Simulation summary

According to TASK, an As vacancy with added O near the interface of Al2O3 on cation-terminated In0.5Ga0.5As(001) (2.0 Å into the In0.5Ga0.5As from interface 1, the upper cation-terminated (001) face of In0.5Ga0.5As against Al2O3) (remark: one site in one model; a metastable level in HSE06; includes a wider rearrangement of the stack; the same calculation in HSE06 missed its lab check) has a (0/-1) charge transition level above the VBM of In0.5Ga0.5As of 0.62 eV.